Calculated properties

When a C atom (in a molecule with no bond to the surface; bonded to H, N and 2 C; one of 2 alike) of intact adsorbed SiH3(NiPr2) on a-Al₂O₃ with OH coverage of 7.2 nm⁻² (coverage 0.90 × 10¹⁴ cm⁻²) is calculated with PBEsol ΔSCF on r2SCAN+rVV10 geometries (remark: not checked against measurements; one small patch, and a learned potential made the glass; the surface is metastable, as it has a lower form), the core-level C 1s binding-energy shift (relative to C bonded to H, N and 2 C in gaseous SiH3(NiPr2)) is -0.53 eV.
When a Ga atom (bonded to 5 O at 1.89 to 2.04 Å) in amorphous In-Ga-Zn-O (In:Ga:Zn = 2:3:1) (melt-quench model no. 8, without defects) is calculated with r2SCAN with semicore states (remark: such values missed their lab check; a learned potential made the glass; the sign means little, as η is near 1), the quadrupole coupling C_Q of ⁷¹Ga is -18.4 MHz.
We ran binary-encounter-Bethe (BEB) theory on Hartree-Fock orbitals with an ωB97M-V threshold on gaseous Y(NHMe)3 (name: tris(methylamido)yttrium) (remark: not checked against measurements) and found that its total electron-impact ionization cross section at 50 eV is 19.4 Å², its total electron-impact ionization cross section at 70 eV is 20.6 Å², its total electron-impact ionization cross section at 100 eV is 20.1 Å², its total electron-impact ionization cross section at 200 eV is 16.0 Å², its total electron-impact ionization cross section at 500 eV is 9.39 Å² and its total electron-impact ionization cross section at 1000 eV is 5.69 Å².
We ran r2SCAN+rVV10 on H2O2 adsorbed on amorphous HfO2 with 6.7 F per nm² (coverage 0.84 per nm², intact) (remark: not checked against measurements; one small patch, and a learned potential made the glass; the surface is metastable, as it has a lower form; a bond of the surface opens) and found that its adsorption energy (negative if bound) is -1.33 eV.
When bond scission in RhCl(CO)₂* to give RhCl(CO)* and CO* on Rh(111) with a pre-existing CH₃ adlayer of density 6.0 nm⁻² (1.01 nm² surface supercell) is calculated with optB88-vdW//rev-vdW-DF2 (remark: the same calculation in rev-vdW-DF2 missed its lab check on clean surfaces' barriers; the barrier may be too high, as the path starts above the reactants' lowest state; the layer rearranges into a higher form than its reference, and a lower one may exist; the search may have missed a lower arrangement of the layer; any barrier to entering the layer is left out), the energy of the transition state relative to the gas-phase reactant is -2.84 eV.
We ran RPBE//rev-vdW-DF2 on the Al(CH₃)ClI* → Al(CH₃)Cl* + I* step on Al-terminated D0₂₃-ZrAl₃(110) (remark: no saddle, as the path falls straight to the products; the top lies below the separated reactants or products) and found that its energy of the proposed path's top above the adsorbed reactant is -0.08 eV and its energy of the proposed path's top relative to the gas-phase reactant is -1.20 eV.
When the exchange reaction HfHF₃(g) + SiH₄(g) → HfH₂F₂(g) + SiH₃F(g) is calculated with CCSD(T)//ωB97X-D3(BJ) (remark: not checked against measurements), the reaction enthalpy at 298 K is 107.6 kJ/mol.
When Mg on Al's site next to interstitial H in wurtzite AlN (P63mc) (charge -1, spin 1/2, about Cs symmetry, nucleus: N with 4 Al at 1.87 to 1.92 Å and 1 H at 2.14 Å, 2.14 Å from the atom with the most spin) is calculated with DD-PBE0 on HSE06 geometries (remark: this charge is never the stable one), the isotropic ¹⁴N hyperfine coupling a is 11.1 MHz, the axial ¹⁴N hyperfine coupling b (A∥ = a + 2b) is 2.89 MHz, the quadrupole coupling eQVzz/h of ¹⁴N is -0.13 MHz and the net spin on the atom (in its Voronoi cell) is 0.051 electrons.
We ran DD-r2SCAN on the Cu_Zn-S_O complex in B4 ZnO (ground-state configuration in each charge state) (remark: not checked against measurements) and found that its relaxation volume (charge 0) is 11.3 Å³, its slope of the formation energy with tensile biaxial strain in the (001) plane (charge 0) is -121 meV/%, its slope of the formation energy with tensile strain under uniaxial stress along [100] (charge 0, minimum over orientations) is -58 meV/% and its slope of the formation energy with tensile strain under uniaxial stress along [100] (charge 0, maximum over orientations) is -20 meV/%.
When Fe on Ga's site next to O on N's site in wurtzite GaN (P63mc) (charge +1, spin 5/2, about Cs symmetry, nucleus: Ga with 4 N at 1.94 to 1.95 Å, 3.2 Å from the atom with the most spin, mean of 2 alike) is calculated with PBEsol on HSE06 geometries (remark: the isotropic part lacks core polarization), the isotropic ⁶⁹Ga hyperfine coupling a is 10.3 MHz and the axial ⁶⁹Ga hyperfine coupling b (A∥ = a + 2b) is 1.46 MHz.
We ran r2SCAN+rVV10 on the reaction P-O + HBr → P-Br + H-O of one molecule with one P-O bond in BPSG with an atomic ratio B:P:Si = 3:2:14 (modeled as Si₂₈B₆P₄O₇₅) (at one 1.58 Å bond picked as typical, with the attacked P bonded to 4 O, and the leaving O to 1 B and 1 P at an angle of 140° to the bond, at the transition state) (remark: the glass is a bond-switching model; the highest of 2 saddles) and found that its Bader charge of the attacked P is 3.24 e, its Bader charge of the leaving O is -1.44 e, its Bader charge of the molecule's Br is -0.32 e and its Bader charge of the transferred H is 0.63 e.
We ran LDA on PBEsol geometries on randomly distributed substitutional P on Al sites in intermetallic CuAl₂ (I4/mcm, tetragonal) (Al-site fraction 18%, overall site fraction 11.9/100) (remark: many defects may have changed form on relaxing; not fully relaxed) and found that its density of states at the Fermi level is 0.29 states/(eV atom).
When *Ru(CO)₄ decomposition to *Ru(CO)₃ + *CO over the Al-terminated (100) facet of RuAl already covered by 13.0 H adatoms per nm² (1.07 nm² surface supercell) is calculated with harmonic transition-state theory on RPBE//rev-vdW-DF2 (remark: the saddle has no imaginary mode on a rigid slab; the layer rearranges into a higher form than its reference, and a lower one may exist; may be too fast, as any rise to the separated fragments isn't counted), the log10 of the reaction probability per collision from the gas (300 °C, if the layer doesn't block it) is 0.0.
We ran ωB97M-V/SMD//B3LYP-D4 on the third transition state in the aqueous cleavage of the Si-N bond of Si(CH3)(NH2)2-NHSiH3 (a cluster model of SiCN) by HF with HCl (3 further explicit waters, etchant at 1 mol/L, its parts already together, associative path; at this point: H transfer) and found that its Si-N Wiberg bond order (bond to the leaving group) is 0.65, its intrinsic atomic orbital charge on the central Si is 1.71 e and its intrinsic atomic orbital charge on the leaving N is -1.08 e.
When the La_Hf-Hᵢ complex in hafnium zirconium oxide (HfZrO₄) (Pc, monoclinic) (polar orthorhombic phase, Hf and Zr in alternate (001) planes, charge -2, C1 symmetry, local vibrational mode: the 2nd highest of 3) is calculated with DFT-r2SCAN, the isotope shift of the harmonic wavenumber (D in place of the defect's H) is -307.3 cm-1, the harmonic H/D wavenumber ratio (D in place of the defect's H) is 1.363 and the isotope shift of the harmonic wavenumber (¹⁸O in place of ¹⁶O at an O 2.27 Å from the defect's H) is -1.6 cm-1.
When the band of the scissor of NH2 bonded to Si (mixed with the scissor of NH2 bonded to Hf; scissor of NH2 bonded to Hf and Si; 4 modes per cell) at the reacting site after the step N-HfCl(NH2)2* + NH3 → N-Hf(NH2)3* + HCl (earlier: HfCl4 binds at N-H and loses Cl as HCl, then NH3 replaces the grafted group's Cl with NH2, releasing HCl (twice)) on β-Si₃N₄(0001) with 6.0 NH₂/nm² and 6.0 NH/nm² (1.5 nm² supercell) is calculated with r2SCAN+rVV10 (remark: such values missed their lab check in r2SCAN+rVV10; the product may have lower forms), the harmonic wavenumber of the band's lowest mode is 1556 cm-1 and the harmonic wavenumber of the band's highest mode is 1585 cm-1.
When Al on Si's site next to S on O's site in α-quartz SiO2 (P3221) (charge +2, spin 1/2, about C1 symmetry, nucleus: O with 2 Si at 1.59 to 1.64 Å, 3.05 Å from the atom with the most spin) is calculated with DFT-HSE06, the isotropic ¹⁷O hyperfine coupling a is -7.54 MHz, the axial ¹⁷O hyperfine coupling b (A∥ = a + 2b) is -1.99 MHz, the quadrupole coupling eQVzz/h of ¹⁷O is -5.86 MHz, the field-gradient asymmetry η is 0.25, the net spin on the atom (in its Voronoi cell) is 0.013 electrons and the net s spin on the atom (in its PAW sphere) is 0.001 electrons.
When thermal atomic layer deposition of Al₃Ti from sequential pulses of TiCl₄ and AlH₃(N(CH₃)₃) on the Al-terminated Al₃Ti(110) surface (doses: 10 Pa for 2 s then 100 Pa for 10 s, with 5 s purges) is calculated with a mean-field microkinetic model on optB88-vdW//rev-vdW-DF2 (worse than guessing on published processes) (remark: this model missed its lab check; some by-products' volatility is assumed; saturation is unsure, as dense layers rebuild the surface; the cycles deposit an excess of the co-reactant's metal; the co-reactant alone keeps depositing its own metal; not yet steady), the net Al growth per cycle (400 °C) is 420 atoms/nm² and the net Ti growth per cycle (400 °C) is 0.00 atoms/nm².
When an O atom (neighbours In at 2.14 Å (which has 5 O), In at 2.16 Å (5 O), In at 2.30 Å (6 O), In at 2.33 Å (6 O)) in amorphous In-Zn-O with In:Zn = 2:1 (defect-free, melt-quenched sample 7, broadened by 1 eV, energy scale aligned to the experimental peak of ZnO) is calculated with r2SCAN with half a core hole (remark: such values missed their lab check; a learned potential made the glass), the onset of the O K-edge absorption (where the cross-section reaches 0.25 Mb) is 531.29 eV, the centroid of the O K-edge absorption (over 528 to 548 eV) is 538.05 eV, the peak energy of the O K-edge absorption (1st of 3 peaks) is 533.4 eV, the peak energy of the O K-edge absorption (2nd of 3 peaks) is 537.0 eV and the peak energy of the O K-edge absorption (3rd of 3 peaks) is 538.9 eV.
When Si at the (21-31) twin boundary in hcp Ru (1.07 solute atoms per nm²) is calculated with DFT-r2SCAN (remark: this method missed its lab check), the segregation energy from its most stable site in bulk Ru (negative if bound) (most stable site) is -1.13 eV.
When dissolved Cr in MoC (P-6m2) (rich limits set by the pure elements or spontaneous vacancies, ignoring other compounds) is calculated with PBEsol on r2SCAN geometries (remark: not checked against measurements), the equilibrium activation energy of diffusion as an interstitial, from its most stable site (Mo-rich) is 7.27 eV and the equilibrium activation energy of diffusion as an interstitial, from its most stable site (C-rich) is 7.72 eV.
We ran PBEsol + Landauer transport on interstitial C atom at the boundary between fcc Ir grains meeting on (1 4̄ 1)/(1̄1 4̄ 5), asymmetric Σ27, 35.4° (site 76 of 148, sorted from most to least stable with an ML potential, 1.06 solute atoms nm⁻²) (remark: the same calculation in r2SCAN missed its lab check on pure metals' clean boundaries; the solute changed the boundary's structure) and found that its specific resistance added to the clean boundary's is 0.054 fΩ m², its specific resistance is 0.665 fΩ m², its mean electron reflection probability (incident from the (1 -4 1) grain) is 58.0 %, its mean electron reflection probability (incident from the (-11 -4 5) grain) is 57.3 % and its Landauer conductance per area is 0.8676 ×10¹⁵ S/m².
We ran DFT-r2SCAN on an extra Mg atom in hydrogenated amorphous silicon carbonitride (SiCN:H) with 21% H (charge 0, mean over cells' lowest sites) (remark: the glass is a bond-switching model; the guest binds to a flaw of the glass in some cells) and found that its Bader charge of Mg is 1.70 e and its net spin moment is 0.0 μB.
When cleavage fracture on a (100) plane decorated with Te_Cu substitutional defects in Cu (Fm3̄m, cubic) (Γ_Te = 3.92 nm⁻² (1 per 4 primitive 2D cells), cell charge q = 0, cleaved between atomic planes spaced by 1.79 Å) is calculated with RPBE on rescaled r2SCAN geometries (remark: not checked against measurements), the change in the rigid work of separation per Te atom (from the pure crystal's) is -1.46 eV, the peak traction (in rigid separation, estimated at r2SCAN's peak opening) is 12.5 GPa and the relative change in the peak traction (from the pure crystal's, estimated at r2SCAN's peak opening) is -31.4 %.
We ran rev-vdW-DF2//r2SCAN+rVV10 on the etch step Cl2(g) → Cl (on a further Si) + Cl (on a further Si), with the surface's Si-Si and Si-Si parted, and Si-F formed (the first reaction of Cl2 near the Si-Si back bond of (*Si)SiF3; once the site has reacted with 2 F2) on Si(111) surface with each topmost Si atom bonded to one F atom (1.15 nm² supercell) (remark: not checked against measurements; a ligand bridges two atoms, which the equation doesn't show; an adsorbed atom starts beneath the surface) and found that its reaction energy (from the separated reactants to the product) is -0.54 eV.
When inward migration of F at the Si-terminated t-MoSi₂(112) surface (F_ads → F_sub for the weakest-bound of 8 adatoms per cell (9.7 atoms nm⁻²), minimum-energy sites, subsurface site taken within the first 2.15 Å, coadsorbates staying on the surface) is calculated with RPBE + harmonic transition-state theory on rescaled rev-vdW-DF2 geometries and vibrations (remark: not checked against measurements; a whole plane shifted sideways, so it may depend on the slab's size; a lower route may have been missed; rough, as the saddle is mainly a motion of other atoms), the log10 of the rate constant in s⁻¹ (200 °C) is -52.3, the log10 of the rate constant in s⁻¹ (300 °C) is -41.0 and the log10 of the rate constant in s⁻¹ (400 °C) is -33.0.
We ran DFT-r2SCAN on heavily arsenic-doped ZnTe (F-43m, 1.1×10²¹ dopant atoms/cm³ on 6.25% of the tellurium sites) (neutral dopants in a periodic supercell, undoped r2SCAN+rVV10 lattice parameters) (remark: not checked against measurements) and found that its mean linear lattice strain if the cell were freed is -0.548 %, its linear lattice strain per dopant density is -4.93 Å³ and its calculated change in the band gap from the dopants' lattice strain alone is 0.084 eV.
We ran DFT-HSE06 on the C_Si-F_C complex in 4H-SiC (4H polytype, charge +2, spin 1/2, on the hexagonal site of Si and the quasi-cubic site of C, about Cs symmetry, nucleus: F with 2 Si at 1.89 Å, part of the defect, 2.7 Å from the atom with the most spin) and found that its net spin on the atom (in its Voronoi cell) is 0.026 electrons, its net s spin on the atom (in its PAW sphere) is 0.004 electrons and its net p spin on the atom (in its PAW sphere) is 0.001 electrons.
When a surface Ta atom (bonded to 5 N and H; 0.7 Å below the adsorbate-free surface's top heavy atom) beside intact adsorbed Sn(NMe2)4 on clean, distorted cubic TaN(100) surface (coverage 0.65 × 10¹⁴ cm⁻²) is calculated with r2SCAN ΔSCF on r2SCAN+rVV10 geometries (remark: its lab check passed, but had no case like this; the thin slab distorts; the surface is metastable, as it has a lower form; the slab is probably too thin, so it may be 0.4 eV off; at best metastable, as a reacted form is lower), the core-level Ta 4f7/2 binding-energy shift (relative to the substrate's own line) is -0.23 eV, the initial-state part of the Ta 4f7/2 shift (relative to the substrate's own line) is -0.36 eV and the final-state (screening) part of the Ta 4f7/2 shift (relative to the substrate's own line) is 0.13 eV.
We ran r2SCAN on HSE06 geometries on F on O's site next to Ti on Zr's site in monoclinic ZrO2 (P21/c) (charge -1, spin 1, on the O site with 3 Zr at a mean 2.09 Å, about C1 symmetry) and found that its net spin on all the F atoms is 0.02 electrons, its net spin on all the O atoms is 0.26 electrons, its net spin on all the Ti atoms is 1.48 electrons and its net spin on all the Zr atoms is 0.23 electrons.
When a lone Hf adatom at a step of Mo(110) whose edge runs along a close-packed row is calculated with r2SCAN+rVV10 (remark: this method missed its lab check on barriers; the slab's magnetism may be an artefact), the hopping barrier along the step's foot is 0.513 eV, the Ehrlich-Schwoebel barrier by a hop (descent saddle less terrace saddle) is 1.567 eV and the Ehrlich-Schwoebel barrier by exchange (descent saddle less terrace saddle) is 0.991 eV.
When a Zn atom (bonded to 4 O; 3.95 Å from the defect) at two interstitial H from a split H2 (charge 0; as one H on metal and a hydroxyl; the metals nearest to either H are Zn at 1.7 Å, Zn at 1.7 Å, Zn at 2.3 Å, Zn at 2.4 Å and Zn at 2.6 Å) in amorphous In-Zn-O with In:Zn = 1:5 is calculated with DFT-r2SCAN (remark: such values missed their lab check; a learned potential made the glass), the quadrupole coupling C_Q of ⁶⁷Zn is -25.6 MHz and the field-gradient asymmetry η is 0.78.